When Ga substituting for Be in SrBe3O4 (P-62c, #190) (Wyckoff position 4f (1/3, 2/3, 0.57)) is calculated with r2SCAN with HSE06 band edges, the zero-phonon line (ZPL) for hole capture at q = -1 is 4.18 eV, the Franck–Condon shift for hole capture at charge -1 is 2.14 eV, the mean energy of the phonons coupled to hole capture by a centre of charge -1 is 44 meV, the lower bound on the electron–phonon coupling strength (Huang–Rhys S) for hole capture at defect charge -1 is 48.1, the ΔEb (classical, nonradiative hole capture, q = -1) is 0.49 eV and the emission peak energy for radiative hole capture in charge state -1 is 2.05 eV.
When O substituting for Se in BiRhSe (P2_13, #198) (growth conditions most conducive to defect formation) is calculated with r2SCAN with HSE06 band edges, the E_form (EF at midgap) is 1.53 eV.
When the (0001) surface of Ca2LaAg2Al7 (R-3m) (ending in half a plane of Al over Ca) is calculated with r2SCAN, the Δz of surface Al (positive away from the slab center) is -0.16 Å.
We ran r2SCAN on the (010) facet of Li2CoGeS4 (Pc, #7) (LiCoS2-terminated, with S beneath) and found that its Δz of surface S (positive away from the slab center) is 0.12 Å, its Δz of surface Co (positive away from the slab center) is -0.42 Å and its Δz of surface Li (positive away from the slab center) is -0.12 Å.
When the (210) surface of NaH (Fm-3m) (ending in half a plane of NaH over NaH, from the bulk band edges) is calculated with r2SCAN, the electron affinity (EA) is 0.24 eV.
We ran r2SCAN with HSE06 band edges on a missing O atom in Na3Ag3W2O6F6 (R-3, #148) (in equilibrium with the host's decomposition products) (remark: further charges may be stable) and found that its formation energy E_f of the defect with charge +2 for a Fermi level at the top of the valence band is 0.29 eV, its formation energy E_f of the defect with charge +1 for a Fermi level at the top of the valence band is 1.64 eV, its formation energy E_f of the defect with charge 0 for a Fermi level at the top of the valence band is 2.88 eV, its formation energy E_f of the defect with charge -1 for a Fermi level at the top of the valence band is 5.61 eV and its formation energy E_f of the defect with charge -2 for a Fermi level at the top of the valence band is 9.49 eV.
We ran r2SCAN with HSE06 band edges on a missing Ti atom in ScTiSbO6 (P-31c, #163) (growth conditions most conducive to defect formation) and found that its formation energy E_f of the defect with charge +4 for a Fermi level at the top of the valence band is 3.28 eV, its formation energy E_f of the defect with charge +3 for a Fermi level at the top of the valence band is 4.08 eV, its formation energy E_f of the defect with charge +1 for a Fermi level at the top of the valence band is 5.59 eV, its formation energy E_f of the defect with charge 0 for a Fermi level at the top of the valence band is 7.14 eV, its formation energy E_f of the defect with charge -1 for a Fermi level at the top of the valence band is 8.58 eV and its formation energy E_f of the defect with charge -2 for a Fermi level at the top of the valence band is 10.12 eV.
When F substituting for Te in cinnabar HgTe (growth conditions most conducive to defect formation) is calculated with r2SCAN+rVV10 with HSE06 band edges, the E_form (EF at midgap) is 0.71 eV.
When a neutral missing H atom in C34H18O20Sr5 (P-1, #2) (under H-rich conditions, 2i site with fractional coordinates 0.37, 0.64, 0.36) is calculated with r2SCAN+rVV10, the formation energy without structural relaxation is 1.90 eV and the total moment difference (final − initial) is 1 μB.
We ran HSE06 on a Ga–Te defect pair (Ga(Si)–Te(Si)) in diamond cubic Si (Fd-3m, #227) and found that its μ_spin(q = +1) is 0 μB and its μ_spin(q = 0) is 1 μB.
We ran r2SCAN on the (10-11) facet of SrRu2O8 (R-3, #148) (O-terminated, with RuO beneath) and found that its E_surf is 0.22 J m⁻².
We ran r2SCAN with HSE06 band edges on Ta on the Y site in tetragonal double perovskite Ba2YTaO6 and found that its number of unpaired spins in charge state +2 is 0.00, its number of unpaired spins in charge state +1 is 1 and its number of unpaired spins in charge state -1 is 3.
When F substituting for S in Ca2P2S6 (P2_1/c, #14) (crystallographic site 4e, x/a = 0.08, y/b = 0.19, z/c = 0.93) is calculated with r2SCAN with HSE06 band edges (remark: further charges may be stable), the (1-/1+) defect level above the top of the valence band is 1.90 eV and the (1-/1+) defect level below the bottom of the conduction band is 2.33 eV.
We ran r2SCAN+rVV10 on the (001) facet of SbOF3 (P-1, #2) (F-terminated, with F beneath, from the bulk band edges) and found that its electron affinity (EA) is 6.55 eV.
When TiP-type HfP is calculated with r2SCAN, the formation enthalpy is -1.44 eV per atom.
When the (10-11) facet of Fe2Co2Ge (R-3m, #166) (Fe-terminated, with Co beneath) is calculated with r2SCAN, the work function φ is 3.80 eV.
When the (010) facet of ErCd3 (Cmcm, #63) (Cd-terminated, with Er beneath) is calculated with r2SCAN, the tensile surface stress τ averaged over in-plane directions is 0.6 N/m.
We ran HSE06 on an O–O defect pair (O(i)–O(i)) in α-quartz SiO2 and found that its binding energy Eb for O(i)^{0} + O(i)^{1+} → (O(i)-O(i))^{1+} (positive means attraction) is 1.69 eV, its binding energy Eb for O(i)^{0} + O(i)^{0} → (O(i)-O(i))^{0} (positive means attraction) is 1.98 eV, its binding energy Eb for O(i)^{1-} + O(i)^{0} → (O(i)-O(i))^{1-} (positive means attraction) is 1.87 eV and its binding energy Eb for O(i)^{1-} + O(i)^{1-} → (O(i)-O(i))^{2-} (positive means attraction) is 0.77 eV.
We ran r2SCAN+U on the (105) facet of Nd4Ni3O8 (I4/mmm, #139) (terminated by a half layer of Nd2O, with Ni beneath, from the bulk band edges) (remark: 4f levels left out) and found that its valence band maximum below the vacuum level is 3.79 eV.
We ran r2SCAN+rVV10 with HSE06 band edges on Sc substituting for Hf in 1T-HfS2 (P-3m1, #164) and found that its (1-/0) defect level above the top of the valence band is 0.03 eV and its (1-/0) defect level below the bottom of the conduction band is 1.83 eV.
When La substituting for Ca in CaY2ZrO6 (R3, #146) (growth conditions most conducive to defect formation) is calculated with r2SCAN with HSE06 band edges, the formation energy E_f of the defect with charge +1 for a Fermi level at the top of the valence band is -4.12 eV, the formation energy E_f of the defect with charge 0 for a Fermi level at the top of the valence band is 1.25 eV, the formation energy E_f of the defect with charge -2 for a Fermi level at the top of the valence band is 13.28 eV and the formation energy E_f of the defect with charge -3 for a Fermi level at the top of the valence band is 19.30 eV.
We ran r2SCAN+rVV10 with HSE06 band edges on Zn vacancy in Sr2ZnP2 (Cmc21) (in the growth that favours it most) and found that its formation energy E_f of the defect with charge +4 for a Fermi level at the top of the valence band is 2.02 eV, its formation energy E_f of the defect with charge +3 for a Fermi level at the top of the valence band is 1.69 eV, its formation energy E_f of the defect with charge +2 for a Fermi level at the top of the valence band is 1.62 eV, its formation energy E_f of the defect with charge +1 for a Fermi level at the top of the valence band is 1.99 eV and its formation energy E_f of the defect with charge -2 for a Fermi level at the top of the valence band is 2.37 eV.
We ran DD-RSH-CAM on Nb substituting for Mo in Mg3MoN4 (Pmn2_1, #31) (remark: further charges may be stable) and found that its (0/3+) defect level above the top of the valence band is 1.01 eV, its (0/3+) defect level below the bottom of the conduction band is 4.10 eV, its (1-/0) defect level above the top of the valence band is 1.16 eV and its (1-/0) defect level below the bottom of the conduction band is 3.95 eV.
We ran r2SCAN with HSE06 band edges on a missing As atom in anti-bixbyite Mg3As2 (Wyckoff position 8a (0, 0, 0)) and found that its ZPL (e⁻ capture at q = +2) is 1.49 eV, its Franck–Condon relaxation energy on electron trapping by the +2 charge state is 0.48 eV, its ⟨ħω⟩ (e⁻ capture, initial q = +2) is 23 meV, its lower limit of the Huang-Rhys parameter for electron capture at q = +2 is 20.7, its classical barrier for electron capture by multiphonon emission at a center of charge +2 is 0.54 eV and its photoluminescence peak energy for radiative recombination of a conduction-band electron with the defect in charge state +2 is 1.02 eV.